compound, symmetry, system, method, remark, result
Fe2 Pt2 V1, C2/m, -, PBEsol, doubtful, electronic DOS in a window of about ±0.4 eV centered on the Fermi energy 1.052 states/eV per atom; spin polarisation of the electronic states near the Fermi level -29.06 %; largest on-site spin moment 2.525 μB
IrRhGe2, P21/c, 2 + 2 superlattice, r2SCAN, -, average distance d_avg from Ir to the 10 nearest atoms 2.719 Å; average distance d_avg from Rh to the 10 nearest atoms 2.710 Å
SnAt2, -, "sheet, two layers, parallel, At over Sn", LDA (VWN), -, "calculated direct gap Eg,dir 1.430 eV"
Hf2ZrScNb4, Cmm2, 1 + 1 superlattice, PET-OMat-S (machine-learned potential), -, ΔHf 0.10 eV atom⁻¹
Pt4 Ti1, R-3m, -, r2SCAN+rVV10, -, electronic DOS in a window of about ±0.4 eV centered on the Fermi energy 0.984 states/eV per atom
Au1 Ge1 La2 Si1 Zn1, P3m1, 2 + 2 superlattice, r2SCAN, -, volume per atom 23.5 Å^3/atom
ordered Ta0.25Nb0.75Co, I4mm, -, PBEsol, -, volume per atom 13.9 Å^3/atom
Cr1 Cu2 Sb1 Te4, R-3m, 2 + 2 superlattice, LDA, -, calculated energy gap 0.00 eV